gaseous FeCl2(CO)2⁻, quartet, anion of: dicarbonyldichloroiron; PBE0-D3(BJ)//ωB97X-D3(BJ); electronic energy of the S = 1/2 state relative to the S = 3/2 state 0.44 eV